First-principles data

When gaseous P(OH)2 (name: dihydroxophosphorus) is calculated with binary-encounter-Bethe (BEB) theory on Hartree-Fock orbitals with an ωB97M-V threshold (remark: not checked against measurements), the peak total electron-impact ionization cross section is 6.69 Å² and the electron energy at the peak of the ionization cross section is 82 eV.
We ran binary-encounter-Bethe (BEB) theory on Hartree-Fock orbitals with an ωB97M-V threshold on gaseous InCl(NH2) (name: amidochloroindium) (remark: not checked against measurements) and found that its peak total electron-impact ionization cross section is 9.73 Å² and its electron energy at the peak of the ionization cross section is 74 eV.
When gaseous ZrH3 (name: zirconium trihydride) is calculated with binary-encounter-Bethe (BEB) theory on Hartree-Fock orbitals with an ωB97M-V threshold (remark: not checked against measurements; Hartree-Fock's electronic state may differ from DFT's), the peak total electron-impact ionization cross section is 6.81 Å² and the electron energy at the peak of the ionization cross section is 57 eV.
We ran binary-encounter-Bethe (BEB) theory on Hartree-Fock orbitals with an ωB97M-V threshold on gaseous MoH5 (name: molybdenum pentahydride) (remark: not checked against measurements; Hartree-Fock's electronic state may differ from DFT's) and found that its peak total electron-impact ionization cross section is 7.55 Å² and its electron energy at the peak of the ionization cross section is 66 eV.
When gaseous TaCl4(StBu) (name: (tert-butanethiolato)tetrachlorotantalum) is calculated with binary-encounter-Bethe (BEB) theory on Hartree-Fock orbitals with an ωB97M-V threshold (remark: not checked against measurements; Hartree-Fock's electronic state may differ from DFT's), the peak total electron-impact ionization cross section is 28.9 Å² and the electron energy at the peak of the ionization cross section is 73 eV.
When gaseous CF3CH2CF3 (name: 1,1,1,3,3,3-hexafluoropropane) is calculated with binary-encounter-Bethe (BEB) theory on Hartree-Fock orbitals with an ωB97M-V threshold (remark: its ionization threshold is unsure), the peak total electron-impact ionization cross section is 10.1 Å².
When gaseous Nb(SiH3)F4 (name: tetrafluoro(silyl)niobium) is calculated with binary-encounter-Bethe (BEB) theory on Hartree-Fock orbitals with an ωB97M-V threshold (remark: not checked against measurements; Hartree-Fock's electronic state may differ from DFT's), the peak total electron-impact ionization cross section is 10.8 Å² and the electron energy at the peak of the ionization cross section is 98 eV.
We ran binary-encounter-Bethe (BEB) theory on Hartree-Fock orbitals with an ωB97M-V threshold on gaseous GeMeCl2 (name: dichloro(methyl)germanium) (remark: not checked against measurements) and found that its peak total electron-impact ionization cross section is 12.2 Å² and its electron energy at the peak of the ionization cross section is 68 eV.
We ran binary-encounter-Bethe (BEB) theory on Hartree-Fock orbitals with an ωB97M-V threshold on gaseous ScCl2(NEtMe) (name: dichloro(ethylmethylamido)scandium) (remark: not checked against measurements; Hartree-Fock's electronic state may differ from DFT's) and found that its peak total electron-impact ionization cross section is 19.4 Å² and its electron energy at the peak of the ionization cross section is 74 eV.
We ran binary-encounter-Bethe (BEB) theory on Hartree-Fock orbitals with an ωB97M-V threshold on gaseous Ti(NEtMe) (name: (ethylmethylamido)titanium) (remark: not checked against measurements; Hartree-Fock's electronic state may differ from DFT's; a ground state's spin is unsure) and found that its peak total electron-impact ionization cross section is 15.1 Å² and its electron energy at the peak of the ionization cross section is 68 eV.
When gaseous GeMe(NH2)3 (name: triamino(methyl)germane) is calculated with binary-encounter-Bethe (BEB) theory on Hartree-Fock orbitals with an ωB97M-V threshold (remark: not checked against measurements), the peak total electron-impact ionization cross section is 13.7 Å² and the electron energy at the peak of the ionization cross section is 76 eV.
We ran binary-encounter-Bethe (BEB) theory on Hartree-Fock orbitals with an ωB97M-V threshold on gaseous Rh(O)H2 (name: dihydridooxorhodium) (remark: not checked against measurements; Hartree-Fock's electronic state may differ from DFT's) and found that its peak total electron-impact ionization cross section is 7.00 Å² and its electron energy at the peak of the ionization cross section is 88 eV.
We ran binary-encounter-Bethe (BEB) theory on Hartree-Fock orbitals with an ωB97M-V threshold on gaseous RuI4 (name: ruthenium tetraiodide) (remark: not checked against measurements; its ionization threshold is unsure; Hartree-Fock's electronic state may differ from DFT's) and found that its peak total electron-impact ionization cross section is 24.8 Å² and its electron energy at the peak of the ionization cross section is 57 eV.
When gaseous SrCp2 (name: bis(cyclopentadienyl)strontium) is calculated with binary-encounter-Bethe (BEB) theory on Hartree-Fock orbitals with an ωB97M-V threshold (remark: not checked against measurements), the peak total electron-impact ionization cross section is 25.6 Å² and the electron energy at the peak of the ionization cross section is 68 eV.
We ran binary-encounter-Bethe (BEB) theory on Hartree-Fock orbitals with an ωB97M-V threshold on gaseous GeCl2(OH2) (name: aquadichlorogermanium) (remark: not checked against measurements) and found that its peak total electron-impact ionization cross section is 11.8 Å² and its electron energy at the peak of the ionization cross section is 70 eV.
We ran binary-encounter-Bethe (BEB) theory on Hartree-Fock orbitals with an ωB97M-V threshold on gaseous AlH2(NCO) (name: dihydrido(isocyanato)aluminium) (remark: not checked against measurements) and found that its peak total electron-impact ionization cross section is 7.54 Å² and its electron energy at the peak of the ionization cross section is 78 eV.
We ran binary-encounter-Bethe (BEB) theory on Hartree-Fock orbitals with an ωB97M-V threshold on gaseous Ru(PhEt)(cod) (name: (1,5-cyclooctadiene)(ethylbenzene)ruthenium) (remark: not checked against measurements; Hartree-Fock's electronic state may differ from DFT's) and found that its peak total electron-impact ionization cross section is 43.9 Å² and its electron energy at the peak of the ionization cross section is 74 eV.
When gaseous BH(OiPr) (name: hydrido(isopropoxo)boron) is calculated with binary-encounter-Bethe (BEB) theory on Hartree-Fock orbitals with an ωB97M-V threshold (remark: not checked against measurements), the peak total electron-impact ionization cross section is 11.3 Å² and the electron energy at the peak of the ionization cross section is 78 eV.
We ran binary-encounter-Bethe (BEB) theory on Hartree-Fock orbitals with an ωB97M-V threshold on gaseous ZrCl2(OtBu) (name: (tert-butoxo)dichlorozirconium) (remark: not checked against measurements; Hartree-Fock's electronic state may differ from DFT's) and found that its peak total electron-impact ionization cross section is 21.6 Å² and its electron energy at the peak of the ionization cross section is 76 eV.
When gaseous SnO(OH) (name: hydroxooxotin) is calculated with binary-encounter-Bethe (BEB) theory on Hartree-Fock orbitals with an ωB97M-V threshold (remark: not checked against measurements), the peak total electron-impact ionization cross section is 6.53 Å² and the electron energy at the peak of the ionization cross section is 80 eV.
When gaseous ZnClI (name: chloroiodozinc) is calculated with binary-encounter-Bethe (BEB) theory on Hartree-Fock orbitals with an ωB97M-V threshold (remark: not checked against measurements), the peak total electron-impact ionization cross section is 10.8 Å² and the electron energy at the peak of the ionization cross section is 63 eV.
When gaseous MgMe(OH) (name: hydroxo(methyl)magnesium) is calculated with binary-encounter-Bethe (BEB) theory on Hartree-Fock orbitals with an ωB97M-V threshold (remark: not checked against measurements), the peak total electron-impact ionization cross section is 7.64 Å² and the electron energy at the peak of the ionization cross section is 71 eV.
We ran binary-encounter-Bethe (BEB) theory on Hartree-Fock orbitals with an ωB97M-V threshold on gaseous InCl2(PH3) (name: dichloro(phosphine)indium) (remark: not checked against measurements) and found that its peak total electron-impact ionization cross section is 14.8 Å² and its electron energy at the peak of the ionization cross section is 68 eV.
When gaseous W(vinyl)Cl5 (name: pentachloro(vinyl)tungsten) is calculated with binary-encounter-Bethe (BEB) theory on Hartree-Fock orbitals with an ωB97M-V threshold (remark: not checked against measurements; Hartree-Fock's electronic state may differ from DFT's), the peak total electron-impact ionization cross section is 23.3 Å² and the electron energy at the peak of the ionization cross section is 73 eV.
We ran binary-encounter-Bethe (BEB) theory on Hartree-Fock orbitals with an ωB97M-V threshold on gaseous TaCl4(O2CH) (name: tetrachloro(formato)tantalum) (remark: not checked against measurements; Hartree-Fock's electronic state may differ from DFT's) and found that its peak total electron-impact ionization cross section is 18.9 Å² and its electron energy at the peak of the ionization cross section is 80 eV.
We ran binary-encounter-Bethe (BEB) theory on Hartree-Fock orbitals with an ωB97M-V threshold on gaseous As(OEt)3 (name: triethoxyarsine) (remark: not checked against measurements) and found that its peak total electron-impact ionization cross section is 23.1 Å² and its electron energy at the peak of the ionization cross section is 82 eV.
We ran binary-encounter-Bethe (BEB) theory on Hartree-Fock orbitals with an ωB97M-V threshold on gaseous CoClBr2 (name: dibromochlorocobalt) (remark: not checked against measurements; Hartree-Fock's electronic state may differ from DFT's) and found that its peak total electron-impact ionization cross section is 12.8 Å² and its electron energy at the peak of the ionization cross section is 69 eV.
When gaseous Mo(iPr)Cl5 (name: pentachloro(isopropyl)molybdenum) is calculated with binary-encounter-Bethe (BEB) theory on Hartree-Fock orbitals with an ωB97M-V threshold (remark: not checked against measurements; Hartree-Fock's electronic state may differ from DFT's), the peak total electron-impact ionization cross section is 26.8 Å² and the electron energy at the peak of the ionization cross section is 74 eV.
When gaseous WMe3 (name: trimethyltungsten) is calculated with binary-encounter-Bethe (BEB) theory on Hartree-Fock orbitals with an ωB97M-V threshold (remark: not checked against measurements; Hartree-Fock's electronic state may differ from DFT's), the peak total electron-impact ionization cross section is 15.1 Å² and the electron energy at the peak of the ionization cross section is 69 eV.
We ran binary-encounter-Bethe (BEB) theory on Hartree-Fock orbitals with an ωB97M-V threshold on gaseous AgCl(PMe3) (name: chloro(trimethylphosphine)silver) (remark: not checked against measurements; Hartree-Fock's electronic state may differ from DFT's) and found that its peak total electron-impact ionization cross section is 20.1 Å² and its electron energy at the peak of the ionization cross section is 74 eV.
When gaseous Mn(OAc) (name: (acetato)manganese) is calculated with binary-encounter-Bethe (BEB) theory on Hartree-Fock orbitals with an ωB97M-V threshold (remark: not checked against measurements; Hartree-Fock's electronic state may differ from DFT's), the peak total electron-impact ionization cross section is 10.0 Å² and the electron energy at the peak of the ionization cross section is 87 eV.
When gaseous PH(iPr) (name: hydrido(isopropyl)phosphorus) is calculated with binary-encounter-Bethe (BEB) theory on Hartree-Fock orbitals with an ωB97M-V threshold (remark: not checked against measurements), the peak total electron-impact ionization cross section is 12.1 Å² and the electron energy at the peak of the ionization cross section is 69 eV.